DFT results

Q: What does DFT (PBEsol) give for the (11-20) surface of V2GaC (R3m) (4.3 Å film)?
A: The calculated bandgap is 0.00 eV.

Q: What does PET-OMat-S (machine-learned potential) give for a neutral Se-on-Pt antisite (site 2 of 5) in Pt5S2Se3Te5 (P3m1) (60-atom cell, from the pure elements) (remark: doubtful: it includes the strain energy of another functional's geometry)?
A: The energy of formation is 1.90 eV.

Q: What does DFT (r2SCAN) give for Ni6 S2 Si1 (I4mm)?
A: The density of states within about 0.2 eV of the Fermi energy is 0.575 states/eV per atom.

Q: What does vdW-DF-cx give for a neutral Pd vacancy (site 3 of 5) in VPd14Ga (P4/mmm) (32-atom cell, from the pure elements) (remark: doubtful: it includes the strain energy of another functional's geometry)?
A: The energy of formation is 2.01 eV.

Q: What does DFT (r2SCAN) give for a neutral Ge-on-Mn antisite in MnGeCl4 (C2/m) (36-atom cell, from the pure elements) (remark: doubtful: it includes the strain energy of another functional's geometry)?
A: The energy of formation is 2.46 eV.

Q: What does DFT (PBEsol) give for a nitrogen-on-oxygen substitution (N_{O}) in O6 Os1 Ra2 Y1 (Fm-3m) (1/18 substitution) (remark: not the ground state)?
A: The substitutional energy is 3.06 eV.

Q: What does PET-OMAD-S (machine-learned potential) give for Au2 Cu2 Pd1 (C2/m)?
A: The transverse elastic wave velocity in the polycrystal is 1.622 km s⁻¹ and the Debye temperature ΘD from the average sound velocity is 225.0 K.

Q: What does vdW-DF2 give for a silicon-on-indium substitution (Si_{In}) (site 2 of 2) in In2Te5(I) (doped with 12.5% silicon)?
A: The calculated maximum bandgap in the neighbourhood of the Fermi energy is 0.539 eV and the calculated E_gap (HOMO-LUMO) is 0.000 eV.